Computed values

r²SCAN with HSE06's shift predicts that amorphous Sn43Zn35Mg22 oxide (remark: a learned potential made the glass) has a RI at 633 nm of 2.000.
r²SCAN with HSE06's shift predicts that glassy 32Ga2O3·24.2In2O3·23.4GeO2·20.3SnO2 (remark: a learned potential made the glass) has a RI at 633 nm of 1.972.
r²SCAN with HSE06's shift predicts that glassy 74.9SnO2·17In2O3·8.2MgO (remark: a learned potential made the glass) has a RI at 633 nm of 2.079.
r²SCAN with HSE06's shift predicts that glassy Si52N48 (2.558 g/cm3) (remark: a learned potential made the glass; this method failed a lab check: refractive index) has a RI at 633 nm of 2.496.
r²SCAN with HSE06's shift predicts that glassy 48.2In2O3·33.6Ga2O3·18.2ZrO2 (remark: a learned potential made the glass) has a RI at 633 nm of 2.035.
r²SCAN with HSE06's shift predicts that glassy 37.1In2O3·38.6GeO2·18.6SnO2·5.7Ga2O3 (remark: a learned potential made the glass) has a RI at 633 nm of 2.006.
r²SCAN with HSE06's shift predicts that glassy 48.1In2O3·44.4SiO2·7.4ZnO (remark: a learned potential made the glass) has a RI at 633 nm of 1.922.
r²SCAN with HSE06's shift predicts that glassy 55In2O3·45ZnO (remark: a learned potential made the glass) has a RI at 633 nm of 2.166.
r²SCAN with HSE06's shift predicts that amorphous In68Al20Si6Sn6 oxide (remark: a learned potential made the glass) has a RI at 633 nm of 1.992.
r²SCAN with HSE06's shift gives glassy 50.4Ga2O3·28.6ZnO·21.1ZrO2 (remark: a learned potential made the glass) a RI at 633 nm of 1.931.
r²SCAN with HSE06's shift gives glassy 59.1SnO2·37.3ZnO·3.6Ga2O3 (remark: a learned potential made the glass) a RI at 633 nm of 2.069.
r²SCAN with HSE06's shift gives amorphous Ga36Sn24In20Zn20 oxide (remark: a learned potential made the glass) a RI at 633 nm of 2.015.